compound  symmetry  case  theory  remark  result
alpha-Al2O3  R-3c  Au on Al's site, charge +2, atom: O with 3 Al at 1.88 to 2.01 Å and 1 Au at 1.98 Å, 2.0 Å from the defect  r²SCAN ΔSCF  such values missed their lab check; less sure, as charge may have moved towards the hole  EB(O 1s) − EB(O 1s, perfect crystal) 1.28 eV; ΔEB(O 1s) due to final-state effects (vs. the pristine host) -1.02 eV
polar o-phase (Pca21) HfO₂ (110) film with 8 layers of metal ions and vacuum on both sides  -  polar axis c, with 3 × (O replaced by NH) on each face per 36 Å² cell  one-shot HSE06 on r²SCAN+rVV10 orbitals and geometries  this method missed its lab check; sensitive to the arrangement of H; the k-mesh can miss a band edge  ionization energy from the bulk VBM averaged over both surfaces 6.91 eV
amorphous 5:1:6 indium-gallium-zinc oxide  -  O atom (bonded to 1 In, 1 Ga and 2 Zn at 1.83 to 2.24 Å), defect-free, quenched sample 1  r²SCAN with semicore states  such values missed their lab check; a learned potential made the glass  ¹⁷O C_Q -2.04 MHz
amorphous 1:4:1 indium-gallium-zinc oxide  -  Ga atom (bonded to 4 O; 3.26 Å from the defect) at an O vacancy holding one H (charge +1; as H on metal; the missing O was bonded to 3 Ga; nearest metals Ga at 1.8 Å, Ga at 2.0 Å, Ga at 2.1 Å, Ga at 2.8 Å and Ga at 3.4 Å)  LAK on r²SCAN geometries  such values missed their lab check; a learned potential made the glass  ⁷¹Ga quadrupolar coupling constant C_Q -13.5 MHz
H₂ adsorbed on the Si-terminated CoSi₂(111) surface precovered with 16.1 Si atoms/nm²  -  1.12 nm² cell  rev-vdW-DF2  this method missed its lab check on clean surfaces  E_ads (negative if bound) -0.04 eV; adsorption energy penalty vs. the clean surface (positive = weaker binding) 0.01 eV
β-ZrF4(100)  -  reaction Zr* + F* + CH4(g) → Zr(CH3)* + HF(g) at a top Zr atom (originally bonded to 6 F), 1.54 nm² cell  HSE06-D3(BJ)//r²SCAN+rVV10  not checked against measurements  energy change on ligand uptake 2.26 eV
*NH₃ → *NH₂ + *H on Mo(110) predosed with oxygen to 10.7 atoms nm⁻²  -  1.12 nm² cell  RPBE//rev-vdW-DF2  not checked against measurements; the layer rearranges into a lower form than its reference; the layer has a lower arrangement that the search missed  ΔrE for separately adsorbed species -0.05 eV
*CH₂CCHCCH → *CH₂CCHCC + *H on the Al/Rh-terminated RhAl(110) facet  -  -  r²SCAN+rVV10//rev-vdW-DF2  not checked against measurements  ΔrE for separately adsorbed species 0.54 eV
B2 PdBe  Pm-3m  r2SCAN structure  DFT-r2SCAN  the lattice has imaginary phonons at 295 K in one or more functionals  resistivity–mean free path product, constant-λ approximation 7.97 ×10⁻¹⁶ Ω m²
gas-phase reaction Al(NEt2)3 → Al(NEt2)2 + NEt2  -  -  a collision-limit estimate on CCSD(T)//PBE0-D3(BJ)  not checked against measurements  upper bound on log10(k∞/s⁻¹) at 200 °C -21.7; upper bound on log10(k∞/s⁻¹) at 300 °C -14.3; upper bound on log10(k∞/s⁻¹) at 400 °C -9.1
amorphous In-Ga-Zn oxide (In:Ga:Zn = 2:2:1)  -  In atom (bonded to 6 O; 2.86 Å from the defect) at interstitial H (charge +1; as a hydroxyl; nearest metals Ga at 2.4 Å, Zn at 2.5 Å, Ga at 2.5 Å, Ga at 2.8 Å and In at 2.9 Å)  LAK on r²SCAN geometries  such values missed their lab check, which had only other elements; a learned potential made the glass; includes a lasting rearrangement of the glass  C_Q(¹¹⁵In) 214 MHz
near-interface Ga vacancy with added H in an amorphous HfO₂/amorphous InGa₃Zn₂O₈ stack  -  3.0 Å into the amorphous InGa3Zn2O8 from interface 1  HISS  one site in one model; the defect moves or rebonds away from this site; includes a wider rearrangement of the stack; the passivant doesn't stay bonded at the defect; not checked against measurements  detachment energy of hydrogen as a free atom, with the charge state staying at +3 6.22 eV; detachment energy of hydrogen as a free atom, with the charge state staying at +2 4.78 eV